Formula  Space group  Method  Result
Mo₃WS₈  P-6m2  r2SCAN meta-GGA  RMS displacement per Cartesian direction of S atoms at 0 K 4.4 pm; RMS displacement per Cartesian direction of S atoms at 300 K 7.3 pm; RMS displacement per Cartesian direction of Mo atoms at 0 K 3.1 pm; RMS displacement per Cartesian direction of Mo atoms at 300 K 6.3 pm; RMS displacement per Cartesian direction of W atoms at 0 K 2.7 pm; RMS displacement per Cartesian direction of W atoms at 300 K 6.1 pm
CdI2-type hafnium diselenide  -  r2SCAN meta-GGA  RMS displacement per Cartesian direction of Se atoms at 0 K 4.1 pm; RMS displacement per Cartesian direction of Se atoms at 300 K 9.4 pm; RMS displacement per Cartesian direction of Hf atoms at 0 K 3.5 pm; RMS displacement per Cartesian direction of Hf atoms at 300 K 10.0 pm
BaYCuS3  Cmcm  r2SCAN meta-GGA  RMS displacement per Cartesian direction of S atoms at 0 K 5.1 pm; RMS displacement per Cartesian direction of S atoms at 300 K 9.1 pm; RMS displacement per Cartesian direction of Cu atoms at 0 K 5.2 pm; RMS displacement per Cartesian direction of Cu atoms at 300 K 11.7 pm; RMS displacement per Cartesian direction of Y atoms at 0 K 3.9 pm; RMS displacement per Cartesian direction of Y atoms at 300 K 8.5 pm
LiNbO3-type lithium tantalate  -  r2SCAN meta-GGA  RMS displacement per Cartesian direction of Li atoms at 0 K 8.8 pm; RMS displacement per Cartesian direction of Li atoms at 300 K 11.7 pm; RMS displacement per Cartesian direction of O atoms at 0 K 5.4 pm; RMS displacement per Cartesian direction of O atoms at 300 K 7.5 pm; RMS displacement per Cartesian direction of Ta atoms at 0 K 2.7 pm; RMS displacement per Cartesian direction of Ta atoms at 300 K 5.4 pm
calcium metagermanate wollastonite  -  r2SCAN meta-GGA  RMS displacement per Cartesian direction of O atoms at 0 K 6.2 pm; RMS displacement per Cartesian direction of O atoms at 300 K 10.7 pm; RMS displacement per Cartesian direction of Ca atoms at 0 K 4.8 pm; RMS displacement per Cartesian direction of Ca atoms at 300 K 8.7 pm; RMS displacement per Cartesian direction of Ge atoms at 0 K 3.7 pm; RMS displacement per Cartesian direction of Ge atoms at 300 K 7.7 pm
Ag2AlBS4  I-4  r2SCAN meta-GGA  RMS displacement per Cartesian direction of B atoms at 0 K 6.0 pm; RMS displacement per Cartesian direction of B atoms at 300 K 9.3 pm; RMS displacement per Cartesian direction of Al atoms at 0 K 5.1 pm; RMS displacement per Cartesian direction of Al atoms at 300 K 9.3 pm; RMS displacement per Cartesian direction of S atoms at 0 K 5.0 pm; RMS displacement per Cartesian direction of S atoms at 300 K 10.0 pm
MgCu₂SiSe₄  Pmn2₁  r2SCAN meta-GGA  RMS displacement per Cartesian direction of Mg atoms at 0 K 6.2 pm; RMS displacement per Cartesian direction of Mg atoms at 300 K 12.2 pm; RMS displacement per Cartesian direction of Si atoms at 0 K 4.8 pm; RMS displacement per Cartesian direction of Si atoms at 300 K 9.1 pm; RMS displacement per Cartesian direction of Cu atoms at 0 K 5.4 pm; RMS displacement per Cartesian direction of Cu atoms at 300 K 13.2 pm
YAgO2  P63/mmc  r2SCAN meta-GGA  RMS displacement per Cartesian direction of O atoms at 0 K 5.5 pm; RMS displacement per Cartesian direction of O atoms at 300 K 8.8 pm; RMS displacement per Cartesian direction of Y atoms at 0 K 3.7 pm; RMS displacement per Cartesian direction of Y atoms at 300 K 8.4 pm; RMS displacement per Cartesian direction of Ag atoms at 0 K 4.8 pm; RMS displacement per Cartesian direction of Ag atoms at 300 K 13.6 pm
B1 calcium oxide  -  r2SCAN meta-GGA  RMS displacement per Cartesian direction of O atoms at 0 K 5.8 pm; RMS displacement per Cartesian direction of O atoms at 300 K 7.8 pm; RMS displacement per Cartesian direction of Ca atoms at 0 K 4.4 pm; RMS displacement per Cartesian direction of Ca atoms at 300 K 7.1 pm
AuInSe2  P-421m  r2SCAN meta-GGA  RMS displacement per Cartesian direction of Se atoms at 0 K 4.6 pm; RMS displacement per Cartesian direction of Se atoms at 300 K 13.7 pm; RMS displacement per Cartesian direction of In atoms at 0 K 4.5 pm; RMS displacement per Cartesian direction of In atoms at 300 K 14.3 pm; RMS displacement per Cartesian direction of Au atoms at 0 K 4.3 pm; RMS displacement per Cartesian direction of Au atoms at 300 K 15.0 pm
Hf2TiO6  P42/mnm  r2SCAN meta-GGA  RMS displacement per Cartesian direction of O atoms at 0 K 5.4 pm; RMS displacement per Cartesian direction of O atoms at 300 K 7.2 pm; RMS displacement per Cartesian direction of Ti atoms at 0 K 3.9 pm; RMS displacement per Cartesian direction of Ti atoms at 300 K 6.6 pm; RMS displacement per Cartesian direction of Hf atoms at 0 K 2.9 pm; RMS displacement per Cartesian direction of Hf atoms at 300 K 6.1 pm
InCu₂BS₄  I-4  r2SCAN meta-GGA  RMS displacement per Cartesian direction of In atoms at 0 K 3.9 pm; RMS displacement per Cartesian direction of In atoms at 300 K 9.2 pm